## hexagonal Gd$_{3}$OsAl$_{3}$Ge$_{2}$ (space group P$\bar{6}$2m), gadolinium-155 Mössbauer spectra
DFT-r2SCAN results
δ(Gd) relative to the SmPd$_{3}$ source: 0.38 mm/s
Gd quadrupole coupling constant: 2.15 mm/s
electric field gradient V$_{zz}$ at Gd: 4.88 ×10²¹ V/m²
electric field gradient asymmetry η at the gadolinium nucleus: 0.22

## tetragonal SrLa$_{2}$Pd$_{2}$ (space group P4/mbm)
DFT-r2SCAN results
hyperbolic bandwidth: 0.00 eV
interband ε$_{2}$ averaged over 800–2500 nm: 35

## triclinic C$_{18}$H$_{8}$B$_{2}$N$_{4}$O$_{4}$ (space group P$\bar{1}$)
r²SCAN+rVV10 results
elastic shear modulus: 5.3 GPa
modulus of elasticity: 14.0 GPa
Poisson's ratio ν: 0.32
theoretical density: 1.55 g/cm^3
bulk modulus −V(∂P/∂V): 11.7 GPa
universal elastic anisotropy index: 5.2

## monoclinic Ca$_{2}$Ta$_{2}$VO$_{8}$ (space group C2/c)
r²SCAN+U results
size of the Ta NMR quadrupolar coupling C$_{Q}$: 500 MHz
Ta NQR frequency ν$_{NQR}$ (highest line): 103 MHz
electric field gradient V$_{zz}$ at V: -1.82 ×10²¹ V/m²
electric field gradient asymmetry η at the vanadium nucleus: 0.58
size of the V NMR quadrupolar coupling C$_{Q}$: 2.29 MHz
V NQR frequency ν$_{NQR}$ (highest line): 0.474 MHz

## tetragonal Ti$_{3}$PdAl$_{4}$ (space group P4/mmm)
DFT-r2SCAN results
elastic shear modulus: 71.5 GPa
modulus of elasticity: 181 GPa
Poisson's ratio ν: 0.27
theoretical density: 4.75 g/cm^3
bulk modulus −V(∂P/∂V): 130 GPa
universal elastic anisotropy index: 1.3

## tetragonal Ca$_{2}$AgAu$_{3}$Zn$_{4}$ (space group P$\bar{4}$m2)
DFT-r2SCAN results
heat of formation: -0.47 eV per atom

## trigonal LiSrInF$_{6}$ (space group P312)
DFT-r2SCAN results
average electron effective mass: 0.64 mₑ

## C5A3 (pentacalcium trialuminate)
DFT-r2SCAN results
stiffness coefficient c$_{11}$: 204 GPa
stiffness coefficient c$_{12}$: 74.3 GPa
stiffness coefficient c$_{13}$: 67.9 GPa
stiffness coefficient c$_{22}$: 209 GPa
stiffness coefficient c$_{23}$: 58.6 GPa
stiffness coefficient c$_{33}$: 198 GPa

## orthorhombic CuZnF$_{4}$ (space group Cmmm)
DFT-HSE06 results
calculated E$_{g}$: 3.98 eV

## tetragonal Ti$_{2}$NbPd (space group P4/mmm)
DFT-r2SCAN results
ε$_{2}$^inter(0.5 eV): 77
ε$_{2}$^inter(0.75 eV): 69
ε$_{2}$^inter(1 eV): 54
ε$_{2}$^inter(1.25 eV): 31
ε$_{2}$^inter(1.5 eV): 31
ε$_{2}$^inter(2 eV): 23

## monoclinic Cu$_{2}$GaAlO$_{2}$(AsO$_{4}$)$_{2}$ (space group P2$_{1}$)
DFT-r2SCAN results
heat of formation: -1.63 eV per atom

## rhombohedral Ba$_{2}$AgO$_{2}$F (space group R$\bar{3}$m)
r²SCAN shifted to the HSE06 gap results
static refractive index n(0): 1.85
electronic contribution to the dielectric constant: 3.44
refractive index n (λ = 589 nm): 1.91
long-wavelength refractive-index anisotropy: 0.035
589 nm birefringence: 0.046
Abbe number: 21

## Zr3NiPtAuAl3 (space group P-6)
DFT-r2SCAN results
bare Drude plasma energy: 2.63 eV
minimum unscreened plasma energy over polarizations: 1.67 eV
lowest bulk plasmon energy: 16.17 eV
solar absorptance of an opaque sample: 42 %
daylight transmission at 10 nm thickness: 21 %
hyperbolic bandwidth: 0.00 eV

## tetragonal Hf$_{2}$Co$_{5}$GaB$_{2}$ (space group P4/mbm)
DFT-r2SCAN results
volume dependence of the magnetic moment, ∂ln m/∂ln V: 9.97
bulk modulus −V(∂P/∂V): 213 GPa

## Ba2Cu2VF12 (space group P-1)
r²SCAN+U results
minimum V–F interatomic distance: 1.79 Å
minimum Cu–F interatomic distance: 1.86 Å
minimum Ba–F interatomic distance: 2.71 Å

## orthorhombic Ba$_{2}$GaAsP (space group Pmmn)
r²SCAN+rVV10 results
resistivity × MFP, worst axis: 134 ×10⁻¹⁶ Ω m²

## rhombohedral Li$_{2}$Pd$_{3}$P (space group R$\bar{3}$m)
DFT-r2SCAN results
ε$_{2}$^inter(0.5 eV): 50
ε$_{2}$^inter(0.75 eV): 30
ε$_{2}$^inter(1 eV): 16
ε$_{2}$^inter(1.25 eV): 11
ε$_{2}$^inter(1.5 eV): 9.4
ε$_{2}$^inter(2 eV): 12

## monoclinic BaAt$_{3}$ (space group P2$_{1}$/m)
r²SCAN+rVV10 results
total DOS at the Fermi energy calculated with SOC: 0.14 per eV per atom

## orthorhombic HfTi$_{2}$Ga (space group Cmcm)
DFT-r2SCAN results
partial DOS of Hf 5d states at E$_{F}$ per eV and Hf atom: 1.15
partial DOS of Ti 3d states at E$_{F}$ per eV and Ti atom: 0.96
partial DOS of Ga 4s states at E$_{F}$ per eV and Ga atom: 0.011
partial DOS of Ga 4p states at E$_{F}$ per eV and Ga atom: 0.29

## Rb3BO3 (space group P21/c)
DFT-r2SCAN results
E_above_hull: 0.0 meV per atom
atomization energy per atom: 4.47 eV per atom
theoretical density: 3.89 g/cm^3

## monoclinic La$_{3}$Au$_{8}$Sn$_{3}$ (space group C2/m)
DFT-r2SCAN results
calculated E$_{g}$: 0.00 eV

## monoclinic RbCN$_{3}$O$_{6}$ (space group P2$_{1}$/c)
DFT-r2SCAN results
minimum N–O interatomic distance: 1.23 Å
minimum C–N interatomic distance: 1.39 Å
minimum Rb–O interatomic distance: 2.92 Å

## tetragonal BaPr$_{2}$ZnO$_{5}$ (space group I4/mcm)
DFT-r2SCAN results
incompressibility: 125 GPa

## orthorhombic HfTi$_{6}$Nb (space group Amm2)
DFT-r2SCAN results
density of states at the Fermi level: 1.00 per eV per atom

## monoclinic Cs$_{2}$NaLi$_{2}$I$_{5}$ (space group C2/m)
DFT-HSE06 results
calculated lowest direct bandgap: 4.99 eV
calculated band gap with SOC: 4.68 eV
calculated lowest direct bandgap including spin-orbit interaction: 4.68 eV

## Ba4Zn3Ge (space group Pmm2)
DFT-r2SCAN results
number of 4p electrons per germanium atom in filled states: 4.3
occupied Ge 4p band center relative to the Fermi level: -1.37 eV

## Bi3Mn2O7 (space group Cm)
r²SCAN+U results
density-of-states mass of conduction electrons: 1.5 mₑ
N$_{c}$ at 300 K: 4.8e+19 per cm³
energy of the next same-spin conduction band above the lowest conduction band: 0.60 eV
effective mass of holes: 1.7 mₑ
hole density-of-states effective mass: 3.8 mₑ
N$_{v}$ at 300 K: 1.8e+20 per cm³

## trigonal La$_{2}$Au$_{4}$SnSb (space group P$\bar{3}$m1)
DFT-r2SCAN results
density of states at the Fermi level: 0.36 per eV per atom

## tetragonal TaRu$_{4}$Ga$_{3}$ (space group I4/mmm)
DFT-r2SCAN results
electric field gradient V$_{zz}$ at Ta: -4.51 ×10²¹ V/m²
electric field gradient asymmetry η at the tantalum nucleus: 0.00
size of the Ta NMR quadrupolar coupling C$_{Q}$: 346 MHz
Ta NQR frequency ν$_{NQR}$ (highest line): 74.1 MHz
electric field gradient V$_{zz}$ at Ru: -0.65 ×10²¹ V/m²
electric field gradient asymmetry η at the ruthenium nucleus: 0.40

## tetragonal Ba$_{2}$TaO$_{4}$ (space group I4/mmm)
DFT-r2SCAN results
stiffness coefficient c$_{11}$: 246 GPa
stiffness coefficient c$_{12}$: 64.9 GPa
stiffness coefficient c$_{13}$: 73.8 GPa
stiffness coefficient c$_{33}$: 205 GPa
stiffness coefficient c$_{44}$: 39.2 GPa
stiffness coefficient c$_{66}$: 60.1 GPa

## Ti2AuN MAX phase
DFT-r2SCAN results
bare Drude plasma energy: 2.96 eV
minimum unscreened plasma energy over polarizations: 2.30 eV
lowest bulk plasmon energy: 12.94 eV
solar absorptance of an opaque sample: 41 %
daylight transmission at 10 nm thickness: 23 %
hyperbolic bandwidth: 0.00 eV

## SrZn2Al2 (space group I4/mmm)
DFT-r2SCAN results
volume-normalised absorption cross-section of a small spherical particle in water over 400–700 nm: 15 μm²/μm³
volume-normalised absorption cross-section of a small spherical particle in water over 700–1350 nm: 7.4 μm²/μm³